Simulation summary

crystal & symmetry & functional & result \\
\hline
N1 O1 Ti2 & P4/mmm, no. 123 & r²SCAN & volume 9.6 Å³ per atom \\
ε-iron monosilicide & - & r²SCAN & volume 11.0 Å³ per atom \\
Hf2BN & Cmcm & r²SCAN & density 12.91 g/cm³; energy above competing phases 63 meV/atom; cohesive energy 7.27 eV/atom; states at Fermi level 0.24 per eV per atom \\
strontium zinc silicide Sr$_{2}$ZnSi & Amm2, no. 38 & r²SCAN & formation energy -0.38 eV per atom \\